First-principles data

formula & symmetry & functional & C$_{13}$ [GPa] & C$_{33}$ [GPa] & C$_{44}$ [GPa] & ν (Hill average) & longitudinal wave velocity of the polycrystalline aggregate [km/s] & shear sound speed (polycrystalline) [km/s] \\
\hline
Pb$_{2}$CdSSe$_{2}$ & P-3m1 & PBEsol & 48.23 & 84.87 & 30.95 & 0.323 & 3.473 & 1.774 \\